wurtzite AlN (P63mc), Ge on Al's site next to Ti on Al's site, in its lowest form at each charge by HSE06 (remark: not checked against measurements) -> lowest principal value of the elastic dipole tensor for q = -1, E_F = E_VBM (positive = expansive) 6.8 eV, intermediate principal value of the elastic dipole tensor (positive = expansive) for charge state -1, Fermi level at the VBM 17.5 eV, maximum eigenvalue of the elastic dipole tensor P_ij for q = -1 and E_F = E_VBM (positive = expansive) 21.4 eV
elementary step SiBr2* → SiBr* + Br* on the Si-terminated (10-12) surface of NbSi2 at a preadsorbed Si coverage of 15.6 nm⁻², slab cell with a surface area of 1.53 nm² by optB88-vdW//rev-vdW-DF2 (remark: the same calculation in rev-vdW-DF2 missed its lab check on clean surfaces' barriers; the surface itself rearranges; the layer rearranges into a lower form than its reference; an adsorbed state may be short-lived; the layer has a lower arrangement that the search missed; the layer is metastable) -> reverse activation barrier from the separately adsorbed products 0.12 eV
aqueous complexation reaction [Rh(NH3)(H2O)5]3+ + NH3 = [Rh(NH3)2(H2O)4]3+ + H2O by LC-ωPBE-D3(BJ)/SMD//B3LYP-D4 with no outer waters (remark: the same calculation in ωB97M-V/SMD missed its lab check; the method's mean absolute error on like measurements is 10.4 log units) -> log10 of the complex formation constant at 25 °C 15.5
α-cristobalite SiO2(101) with 4.9 single silanols per nm², band of the O-H stretch of OH bonded to Si (one mode per cell) at the reacting site after the step O-HfCl3* + H → O-HfCl2* + HCl (earlier: HfCl4 binds at O-H and loses Cl as HCl), 1.6 nm² cell by rev-vdW-DF2 (remark: the product may have lower forms) -> mean length of the bonds involved in the stretch 0.972 angstrom
aqueous AlF2(H2O)-NHAl(OH)2(H2O) + OH⁻ reaction (Al–N cleavage, AlN cluster model), 3 extra explicit H2O, [etchant] = 1 M, hydrolysis pathway by r2SCAN-D4/SMD//B3LYP-D4 (remark: this method missed its lab check; the metal has fewer neighbors than in many solids, so may react far more easily than its film; the metal may hold too few waters; ωB97M-V's barriers on metals are below measured ones; forms with a further bridge, which can be much lower, were left out) -> Δ‡G at 25 °C (greatest increase from the reactants or any preceding local minimum) 39.2 kJ mol⁻¹, log10 of the Eyring rate constant per bond (s⁻¹) at 25 °C and 1 M etchant 5.9
the aqueous cleavage of the Si-N bond of Si(OH)3-NHSiH3 (a cluster model of silicon nitride) by HF with H3PO4, 3 further explicit waters, etchant at 1 mol/L, its parts already together, associative path by ωB97M-V/SMD//B3LYP-D4 (remark: this method missed its lab check) -> Gibbs free energy of the intermediate (adduct) relative to the separated reactants at 25 °C -19.5 kJ mol⁻¹
reaction Al(C2H5)3* → Al(C2H5)2* + C2H5* on Al/Ni-terminated NiAl(110) precovered with 2.4 dmap per nm², 1.64 nm² cell, dmap: 1-dimethylamino-2-propoxide by r2SCAN+rVV10//rev-vdW-DF2 (remark: the same calculation in rev-vdW-DF2 missed its lab check on clean surfaces' barriers; the layer has a lower arrangement that the search missed; the saddle has no imaginary mode on a rigid slab; any barrier to entering the layer is left out) -> transition-state energy relative to the gas-phase reactant 0.00 eV
the aqueous cleavage of the Si-C bond of SiF3-CH2NH2 (a cluster model of a low-k film, as made or after a plasma) by HF2⁻, 3 further explicit waters, etchant at 1 mol/L, associative path by LC-ωPBE-D3(BJ)/SMD//B3LYP-D4 (remark: this method missed its lab check; no saddle was found, so a constrained structure stands in for it) -> Gibbs free energy of the first transition state (Si-F bond formation) relative to the separated reactants at 25 °C 10.3 kJ mol⁻¹
clean Rh(111) single-crystal surface, ordered monolayer of the phosphonic acid C10H6F17O3P (R-PO(OH)2 → RPO3* + H2, R = 1H,1H,2H,2H-perfluorodecyl) by optB88-vdW on rev-vdW-DF2 geometries (remark: this kind of calculation missed its lab check) -> most favourable monolayer density in terms of energy per molecule (of 2.3, 2.68 and 3.22) 3.22 molecules/nm²
one N atom replacing one O atom in amorphous In-Zn oxide (In:Zn atomic ratio 2:1), O site originally coordinated by two Zn at 1.94 and 2.03 Å and two In at 2.19 and 2.20 Å by r2SCAN (remark: a learned potential made the glass; not checked against measurements, and a related check on crystals missed; a single hole may be bound too weakly; one site in one model; in a larger cell the conduction band may take its electrons) -> effective U of the defect 0.01 eV
diamond cubic Si (Fd-3m), Au on Si's site next to Ga on Si's site, charge -1, spin 1/2, about Cs symmetry, nucleus: Ga with 3 Si at 2.39 Å and 1 Au at 2.65 Å, part of the defect, 3.89 Å from the atom with the most spin by HSE06 (remark: the isotropic part lacks core polarization) -> A_iso(⁶⁹Ga) -23.9 MHz, axial hyperfine coupling constant b of ⁶⁹Ga (with A∥ = a + 2b) -3.11 MHz
tetragonal HfO2:La,V (P42/nmc, 9.38% La and 9.38% V relative to all cations), cell and ions relaxed to zero stress, single Hf26La3V3O64 SQS cell by r2SCAN (remark: the same calculation in r2SCAN+rVV10 missed its lab check; the tetragonal cell is distorted, and is tetragonal only on average) -> mean strain-clamped static permittivity, electronic plus ionic 33.5, lowest eigenvalue of the clamped static dielectric tensor 24.1, intermediate principal static κ at fixed strain 36.7, maximum principal value of the clamped static dielectric tensor (constant strain) 39.6
Pt (No. 225), P_i, ground-state configuration, P adjacent to 6 Pt by r2SCAN (remark: run without spin, though r2SCAN would give the crystal moments) -> partial charge on phosphorus from Bader analysis 1.03 e, Bader atomic volume of phosphorus 7.8 Å³
gas-phase ion-pair formation e⁻ + NbMe5 → NbMe4⁺ + CH3⁻ + e⁻ by CCSD(T)//ωB97X-D3(BJ) (remark: not checked against measurements) -> thermochemical threshold E_th(0 K) 8.15 eV
MgO (Fm-3m), C on O's site, net spin 0 μB at charge +4 and 1 μB at charge +3 by DD-r2SCAN (remark: it has rearranged away from the named sites; one charge is never the lowest (negative U); an unsure charge correction; such values missed their lab check) -> vertical emission energy for radiative electron capture at charge state +4 2.44 eV, vertical optical ionization energy, electron to the conduction band, initial charge state +3 7.85 eV, vertical photoluminescence energy for hole capture at charge +3 0.77 eV, vertical optical ionization energy, hole to the valence band, initial charge state +4 6.18 eV
the aqueous cleavage of the Si-O bond of Si(OSiH3)3-OH (a cluster model of SiO2) by HF with H3PO4, 3 further explicit waters, etchant at 1 mol/L, its parts already together, associative path by r2SCAN-D4/SMD//B3LYP-D4 (remark: this method missed its lab check) -> free energy of intermediate 1 (adduct) at 25 °C with respect to the separated reactants 31.8 kJ mol⁻¹
Al(CH3)2Cl adsorbed on Al/Sc-terminated Al3Sc(111) precovered with 2.5 (MeCp) per nm², slab cell with a surface area of 2.03 nm² by RPBE//rev-vdW-DF2 (remark: the same calculation in rev-vdW-DF2 missed its lab check on clean surfaces; the surface itself rearranges; the layer rearranges into a higher form than its reference, and a lower one may exist; an adsorbed state may be short-lived; may include a further rebuilding of the surface; the clean surface's cell may differ in width) -> adsorption energy penalty vs. the clean surface (positive = weaker binding) 1.27 eV
surface-hydroxylated m-HfO2(001) (7.6 OH_br/nm²), C atom (bonded to H, O and 2 C) of intact adsorbed iPrOH, surface concentration Γ = 0.95 nm⁻² by PBEsol ΔSCF on r2SCAN+rVV10 geometries (remark: not checked against measurements) -> shift in C 1s binding energy relative to the C with H, O and 2 C neighbours in gaseous iPrOH -0.25 eV
single O2 molecule on a suspended h-BN monolayer with a two-ring decavacancy whose 8 edge atoms are each saturated by a single H, the relaxed defect's faces differ, one named the top side by r2SCAN+rVV10 (remark: r2SCAN+rVV10 missed its lab check on the few such cases measured; bonds of the sheet break open; the molecule pulls one of the sheet's atoms from its place; one such state, which may not be the lowest) -> E(chemisorbed) − E(free gas) -2.07 eV
RhSi (rhodium silicide) (No. 62), Cl trapped at a vacancy of Si, chlorine with 6 Rh and 2 Si in its coordination shell by r2SCAN+rVV10 on rescaled r2SCAN geometries (remark: not checked against measurements) -> vacancy trapping energy of interstitial chlorine neglecting zero-point energy (positive when trapping is favorable) 5.25 eV, trapping energy of interstitial chlorine at the vacancy (positive if trapping is favourable, including r2SCAN zero-point energy) 5.26 eV
ordered In0.5Al0.5P (No. 115), substitutional vanadium impurity at the In site by r2SCAN -> nearest-neighbour distance d_NN of V (neighbour: P), charge +1 2.36 angstrom, distance of the V atom from the lattice site, charge +1 0.02 angstrom, nearest-neighbour distance d_NN of V (neighbour: P), charge 0 2.40 angstrom, distance of the V atom from the lattice site, charge 0 0.02 angstrom, nearest-neighbour distance d_NN of V (neighbour: P), charge -1 2.43 angstrom, distance of the V atom from the lattice site, charge -1 0.04 angstrom
cubic Y2O3 (No. 206), O_i, μ_tot(q = -1) = 1 μB, μ_tot(q = -2) = 0 μB by r2SCAN (remark: one charge is never the lowest (negative U); from an extrapolated curve; such values missed their lab check) -> structural relaxation energy of the q = -1 state from the atomic positions of the q = -2 state 0.90 eV, Huang–Rhys factor in charge state -1, starting from the geometry of charge state -2 26
monoclinic HfO2(001) between Ti3AlC(001) electrodes, Ti atom (bonded to 1 H at 1.81 Å, 1 C at 2.16 Å and 3 Al at 2.67 to 2.83 Å; bonded to the added H; in the electrode's outer plane) at H on O's site (1.6 Å into the monoclinic HfO2(001) from the electrode's outer plane) in a stack by LAK ΔSCF on r2SCAN geometries (remark: atoms' shifts narrowly missed their lab check; one small model of the interface; the stack's own moments are left out) -> Ti 2p3/2 core-electron binding energy (CEBE) from the Fermi level, with one-line calibration to experiment 454.40 eV, Ti 2p BE shift vs. the mean BE inside the defect-free electrode 0.28 eV
elementary step AlH2* → AlH* + H* at the Al/Ru-terminated (110) surface of RuAl by RPBE//rev-vdW-DF2 -> reaction barrier measured from the adsorbed reactant 0.07 eV